Calculated properties

| Crystal | Symmetry | Case | Theory | Result |
|---|---|---|---|---|
| SnGaCoLa<sub>2</sub> | P4/mmm | - | r²SCAN | per-atom electron population of the occupied Ga(4s) states 1.3; occupied Ga 4s band center relative to the Fermi level -6.24 eV; per-atom electron population of the occupied Ga(4p) states 2.0; occupied Ga 4p band center relative to the Fermi level -2.19 eV; per-atom electron population of the occupied Sn(5s) states 1.4; occupied Sn 5s band center relative to the Fermi level -6.69 eV |
| CuRaLiF<sub>6</sub> | P312 | - | r²SCAN | magnetization M 0.00 μB/atom |
| C<sub>14</sub>H<sub>10</sub>Hg<sub>2</sub>S<sub>2</sub> | P-1 | - | r2SCAN+rVV10 shifted to the HSE06 gap | calculated excess of the optical onset over the energy gap 0.08 eV; direct absorption edge (α = 10 μm⁻¹) 2.55 eV; coefficient of direct absorption for 589 nm light 0.00 per μm; photovoltaic efficiency limit of a 0.5 μm film from direct optical transitions 13.0 % |
| CrNi5Rh2 | Pbam | - | r²SCAN | per-atom electron population of the occupied Cr(3d) states 5.0; occupied Cr 3d band center relative to the Fermi level -2.64 eV; per-atom electron population of the occupied Ni(3d) states 8.8; occupied Ni 3d band center relative to the Fermi level -2.29 eV; per-atom electron population of the occupied Rh(4d) states 8.4; occupied Rh 4d band center relative to the Fermi level -3.16 eV |
| RhFe<sub>2</sub>Mn | I-4m2 | - | r²SCAN | plasma frequency 3.95 eV; RMS Fermi velocity 2.91 ×10⁵ m/s; λ × ρ<sub>0</sub> 10.9 ×10⁻¹⁶ Ω m²; minimum plasma frequency 3.55 eV; plasma frequency along the direction where it is highest 4.65 eV; resistivity × MFP along the best axis 9.40 ×10⁻¹⁶ Ω m² |
| Cr<sub>2</sub>SrO<sub>4</sub> | Pnma | - | HSE06 | largest sphere-integrated Cr moment magnitude 2.48 μB |
| CdTlRb<sub>2</sub>F<sub>6</sub> | I4/m | - | r²SCAN | distance between the nearest cadmium and fluorine atoms 2.21 angstrom; distance between the nearest thallium and fluorine atoms 2.36 angstrom; distance between the nearest rubidium and fluorine atoms 2.91 angstrom |
| Ni<sub>5</sub>SbSe<sub>2</sub> | I4/mmm | - | r2SCAN+rVV10 | volume-normalized absorption cross section of a small nanosphere in water (400–700 nm) 27 μm²/μm³; volume-normalized absorption cross section of a small nanosphere in water (700–1350 nm) 4.8 μm²/μm³ |
| AuAgCu<sub>2</sub> | Fm-3m | - | r²SCAN | plasma frequency 8.65 eV; RMS Fermi velocity 12.1 ×10⁵ m/s; λ × ρ<sub>0</sub> 8.02 ×10⁻¹⁶ Ω m² |
| Cs2PbCl4 | I4/mmm | - | r2SCAN+rVV10 | ΔE<sub>f</sub> -1.95 eV per atom |
| Ag<sub>3</sub>ScP<sub>2</sub>O<sub>8</sub> | C2/m | - | GW (G₀W₀@r2SCAN) | calculated E<sub>g</sub>^dir 3.99 eV; Z<sub>VBM</sub> 0.77; Z<sub>CBM</sub> 0.82; calculated E<sub>g</sub>^SOC 3.84 eV; calculated smallest same-k valence-to-conduction gap with SOC 3.95 eV |
| InZnAg<sub>4</sub> | C2/m | - | r²SCAN | ΔE<sub>f</sub> -0.02 eV per atom |
| AuYCaTe<sub>3</sub> | Cmcm | - | r2SCAN+rVV10 shifted to the HSE06 gap | long-wavelength index of refraction 3.12; high-frequency dielectric constant 9.76; n at 589 nm 3.64; double refraction at long wavelengths 0.051; birefringence at 589 nm 0.324; direct absorption edge (α = 1 μm⁻¹) 1.46 eV |
| Ga<sub>3</sub>IrY<sub>2</sub> | Cm | - | r²SCAN | DOS at the Fermi level 0.56 per eV per atom |
| Bi<sub>2</sub>ZnPd<sub>7</sub>As<sub>2</sub> | C2/m | - | r²SCAN | plasma frequency 4.24 eV; RMS Fermi velocity 5.58 ×10⁵ m/s; λ × ρ<sub>0</sub> 16.3 ×10⁻¹⁶ Ω m²; minimum plasma frequency 2.54 eV; plasma frequency along the direction where it is highest 4.99 eV; resistivity × MFP along the best axis 12.0 ×10⁻¹⁶ Ω m² |
| PaCrBi<sub>2</sub>O<sub>6</sub> | P1 | - | r2SCAN+U shifted to the HSE06 gap | n(589 nm) at 34° from the b axis 2.39; refractive index at 589 nm for light polarized at 23° to a 2.51; refractive index (589 nm, 36° from c) 2.93 |
| ZnCaF<sub>4</sub> | Cmc2<sub>1</sub> | - | r²SCAN | ΔE<sub>f</sub> -3.35 eV per atom |
| InNiHo | P-62m | - | r²SCAN | ΔE<sub>f</sub> -0.57 eV per atom |
| ZnAuMg<sub>2</sub>Sr | I4mm | - | r²SCAN | Re ε<sub>r</sub> at 633 nm wavelength -13; Im(ε) at 633 nm 10 |
| Ir<sub>2</sub>Mg<sub>2</sub>Si<sub>3</sub> | C2/m | - | r²SCAN | per-atom electron population of the occupied Ir(5d) states 8.3; occupied Ir 5d band center relative to the Fermi level -3.77 eV; per-atom electron population of the occupied Si(3p) states 3.0; occupied Si 3p band center relative to the Fermi level -4.60 eV |
| Am<sub>4</sub>CeN<sub>5</sub> | R-3m | - | r²SCAN | volume 15.9 Å3/atom |
| IrNaRb<sub>2</sub>H<sub>6</sub> | Fm-3m | - | r²SCAN | ΔE<sub>f</sub> -0.43 eV per atom |
| GaRuFe<sub>2</sub> | P4/mmm | - | r²SCAN | EFG V<sub>zz</sub> (Ga) 3.26 ×10²¹ V/m²; asymmetry parameter η of the Ga EFG tensor 0.00; magnitude of e²qQ/h at the Ga site 13.5 MHz; highest nuclear quadrupole resonance frequency of gallium 6.74 MHz |
| Ba<sub>5</sub>B<sub>4</sub>TeO<sub>14</sub> | P4/mnc | - | HSE06 | calculated E<sub>g</sub>^dir 4.73 eV; calculated E<sub>g</sub>^SOC 4.66 eV; calculated smallest same-k valence-to-conduction gap with SOC 4.74 eV |
| La5Ag2N2 | Ima2 | - | r2SCAN+rVV10 | mean Bader basin volume V<sub>Bader</sub> of La 25.9 Å³; mean Bader basin volume V<sub>Bader</sub> of Ag 39.6 Å³; mean Bader basin volume V<sub>Bader</sub> of N 17.6 Å³ |
| IrRu<sub>2</sub> | Cm | - | r²SCAN | ΔE<sub>f</sub> -0.05 eV per atom |
| Au<sub>3</sub>Ag<sub>2</sub>Ba | Cmcm | - | r²SCAN | worst-axis resistivity scaling figure of merit ρ<sub>0</sub> × λ 27.2 ×10⁻¹⁶ Ω m² |
| BaAgSb2 | P4/nmm | 121Sb Mössbauer spectrum | r2SCAN+rVV10 | mean isomer shift δ with respect to InSb -0.55 mm/s |
| C<sub>14</sub>H<sub>12</sub>Co<sub>3</sub>N<sub>2</sub>O<sub>12</sub> | P-1 | - | r2SCAN+rVV10 | energy above the convex hull 161 meV atom⁻¹; E<sub>coh</sub> per atom 5.17 eV per atom; ρ 2.44 g/cm3 |
| B2 AgLa | - | - | r²SCAN | per-atom electron population of the occupied La(5d) states 2.3; occupied La 5d band center relative to the Fermi level -1.72 eV; per-atom electron population of the occupied La(4f) states 0.1; occupied La 4f band center relative to the Fermi level -1.47 eV; per-atom electron population of the occupied Ag(4d) states 9.7; occupied Ag 4d band center relative to the Fermi level -5.05 eV |
| ZnMgTe<sub>2</sub> | Pmc2<sub>1</sub> | - | r2SCAN+rVV10 | stiffness matrix element C<sub>44</sub> 14.9 GPa; stiffness matrix element C<sub>55</sub> 13.7 GPa; stiffness matrix element C<sub>66</sub> 15.1 GPa |
| LaCuAu4In2 | R-3m | - | r²SCAN | magnitude of e²qQ/h at the Cu site 8.22 MHz; highest nuclear quadrupole resonance frequency of copper 4.11 MHz; EFG V<sub>zz</sub> (In) 2.91 ×10²¹ V/m²; asymmetry parameter η of the In EFG tensor 0.00; magnitude of e²qQ/h at the In site 54.4 MHz; highest nuclear quadrupole resonance frequency of indium 9.06 MHz |